Computed values

We ran r2SCAN on HSE06 geometries on F on O's site next to Lu on Hf's site in monoclinic HfO2 in P21/c (charge +1, spin 1/2, on the O site with 3 Hf at a mean 2.08 Å, about C1 symmetry, nucleus: F with 2 Hf at 2.11 to 2.27 Å and 1 Lu at 2.22 Å, part of the defect, 2.8 Å from the atom with the most spin) (remark: in a test radical the isotropic part was over 25% off the all-electron value) and found that its a_iso(¹⁹F) is -1.16 MHz and its ¹⁹F dipolar hyperfine coupling T (A∥ = A_iso + 2T) is 3.92 MHz.
We ran DFT-HSE06 on a fluorine atom occupying an oxygen lattice site next to a hafnium vacancy (F_O–V_Hf) in zircon-type HfSiO4 (charge 0, spin 1/2, about C1 symmetry, nucleus: F with 1 Si at 1.62 Å and 1 Hf at 2.46 Å, part of the defect, 3.14 Å from the atom with the most spin) (remark: this charge is never the stable one; in a test radical the isotropic part was over 25% off the all-electron value) and found that its a_iso(¹⁹F) is -0.60 MHz and its ¹⁹F dipolar hyperfine coupling T (A∥ = A_iso + 2T) is 2.92 MHz.
When a calcium atom occupying a gallium lattice site next to interstitial fluorine (Ca_Ga–F_i) in wurtzite GaN (charge -1, spin 1/2, about C1 symmetry, nucleus: F with 3 Ga at 2.00 to 2.19 Å, 1 Ca at 2.19 Å and 1 N at 2.25 Å, part of the defect, 2.25 Å from the atom with the most spin) is calculated with DFT-HSE06 (remark: in a test radical the isotropic part was over 25% off the all-electron value), the a_iso(¹⁹F) is 79.3 MHz and the ¹⁹F dipolar hyperfine coupling T (A∥ = A_iso + 2T) is 75.7 MHz.
When a fluorine atom occupying an oxygen lattice site next to a fluorine atom occupying an oxygen lattice site (F_O–F_O) in HfZrO4 in Pc, no. 7 (polar orthorhombic phase, Hf and Zr in alternate (001) planes, charge +1, spin 1/2, on the O site with 1 Hf and 2 Zr at a mean 2.11 Å and the O site with 2 Hf and 1 Zr at a mean 2.11 Å, about C1 symmetry, nucleus: F with 2 Hf at 2.14 to 2.28 Å and 1 Zr at 2.33 Å, part of the defect, 2.33 Å from the atom with the most spin) is calculated with DFT-HSE06 (remark: this charge is never the stable one; in a test radical the isotropic part was over 25% off the all-electron value), the a_iso(¹⁹F) is 16.9 MHz and the ¹⁹F dipolar hyperfine coupling T (A∥ = A_iso + 2T) is 4.10 MHz.
When a fluorine atom occupying an oxygen lattice site next to a fluorine atom occupying an oxygen lattice site (F_O–F_O) in baddeleyite (ZrO2) (charge +1, spin 1/2, on the O site with 3 Zr at a mean 2.09 Å and the O site with 3 Zr at a mean 2.09 Å, about C1 symmetry, nucleus: F with 3 Zr at 2.15 to 2.29 Å, part of the defect, 2.21 Å from the atom with the most spin) is calculated with r2SCAN on HSE06 geometries (remark: in a test radical the isotropic part was over 25% off the all-electron value), the a_iso(¹⁹F) is 22.3 MHz and the ¹⁹F dipolar hyperfine coupling T (A∥ = A_iso + 2T) is 21.6 MHz.
We ran PBEsol on HSE06 geometries on a fluorine atom occupying an oxygen lattice site next to a nitrogen atom occupying an oxygen lattice site (F_O–N_O) in cubic Y2O3 (charge -1, spin 1/2, about C1 symmetry, nucleus: F with 4 Y at 2.30 to 2.46 Å, part of the defect, 2.32 Å from the atom with the most spin) (remark: this charge is never the stable one; in a test radical the isotropic part was over 25% off the all-electron value) and found that its a_iso(¹⁹F) is 215 MHz and its ¹⁹F dipolar hyperfine coupling T (A∥ = A_iso + 2T) is 24.0 MHz.
We ran PBEsol on HSE06 geometries on F on O's site next to F on O's site in MgO in Fm-3m (charge +1, spin 1/2, about D2h symmetry, nucleus: F with 4 Mg at 2.03 to 2.19 Å, part of the defect, 2.4 Å from the atom with the most spin, mean of 2 alike) (remark: this charge is never the stable one; in a test radical the isotropic part was over 25% off the all-electron value) and found that its a_iso(¹⁹F) is 1281 MHz and its ¹⁹F dipolar hyperfine coupling T (A∥ = A_iso + 2T) is 32.9 MHz.
When a fluorine atom occupying an oxygen lattice site next to a zirconium atom occupying a silicon lattice site (F_O–Zr_Si) in quartz (SiO2) in P3_221, no. 154 (charge 0, spin 1/2, about C1 symmetry, nucleus: F with 1 Si at 1.69 Å and 1 Zr at 2.24 Å, part of the defect, 2.24 Å from the atom with the most spin) is calculated with PBEsol on HSE06 geometries (remark: this charge is never the stable one; in a test radical the isotropic part was over 25% off the all-electron value), the a_iso(¹⁹F) is 537 MHz and the ¹⁹F dipolar hyperfine coupling T (A∥ = A_iso + 2T) is 122 MHz.